Simulation summary

α-quartz SiO2 (P3221), Pt interstitial, charge +1, spin 1/2, about C2 symmetry, nucleus: O with 2 Si at 1.61 to 1.63 Å, 2.67 Å from the atom with the most spin, mean of 2 alike; HSE; isotropic ¹⁷O HFCC -21.7 MHz; oxygen-17 anisotropic hyperfine constant b, defined by A∥ = a + 2b -3.07 MHz; ¹⁷O quadrupole coupling constant -5.60 MHz; η_Q 0.32; Voronoi atomic spin population ρ 0.023 electrons; PAW-sphere s spin population of the atom 0.003 electrons
monoclinic HfO2, Ni interstitial, charge -1, spin 1/2, about C1 symmetry, nucleus: O with 1 Ni at 1.99 Å and 3 Hf at 2.12 to 2.16 Å, 1.99 Å from the atom with the most spin; HSE (remark: this charge is never the stable one); isotropic ¹⁷O HFCC -3.67 MHz; oxygen-17 anisotropic hyperfine constant b, defined by A∥ = a + 2b -1.77 MHz; ¹⁷O quadrupole coupling constant -1.85 MHz; η_Q 0.73; Voronoi atomic spin population ρ 0.006 electrons; integrated p spin density inside the atomic PAW sphere 0.006 electrons